Computed values

r²SCAN gives Sb-121 Mossbauer data on tetragonal Sr2MgPt4Sb3 [P-4m2] an average isomer shift relative to InSb of 1.77 mm/s.

r²SCAN gives Sb-121 Mossbauer data on orthorhombic MnCuSb2 [Amm2] an average isomer shift relative to InSb of -1.68 mm/s.

r²SCAN+rVV10 predicts that Sb-121 Mossbauer data on monoclinic SrSb2S4 [P21/c] has an average isomer shift relative to InSb of -5.32 mm/s.

r²SCAN+rVV10 predicts that the 121Sb Mössbauer spectrum of K4Sb3 [Cmcm] has an average isomer shift relative to InSb of -0.07 mm/s.

r²SCAN gives Sb-121 Mossbauer data on tetragonal SrNi2Sb2 [P4/nmm] an average isomer shift relative to InSb of 0.97 mm/s.

r²SCAN+rVV10 gives the 121Sb Mössbauer spectrum of LaIn2Sb2 [Cmcm] an average isomer shift relative to InSb of -0.46 mm/s.

r²SCAN predicts that Sb-121 Mossbauer data on triclinic CaLaFeSbO6 [P1] has an average isomer shift relative to InSb of 7.75 mm/s.

r²SCAN+rVV10 predicts that Sb-121 Mossbauer data on orthorhombic Na2BaZnSb2 [Pmc21] has an average isomer shift relative to InSb of 0.85 mm/s.

r²SCAN+rVV10 predicts that Sb-121 Mossbauer data on monoclinic Y6Sb3TeSe2 [C2/m] has an average isomer shift relative to InSb of 1.68 mm/s.

r²SCAN+rVV10 predicts that the 121Sb Mössbauer spectrum of La2AgSb4 [P-4m2] has an average isomer shift relative to InSb of -0.40 mm/s.

r²SCAN gives Sb-121 Mossbauer data on monoclinic Ti3Ni2Pd2Sb4 [Pm] an average isomer shift relative to InSb of 1.79 mm/s.

r²SCAN gives Sb-121 Mossbauer data on triclinic RbSb2(PO4)(SO4)2 [P-1] an average isomer shift relative to InSb of -7.66 mm/s.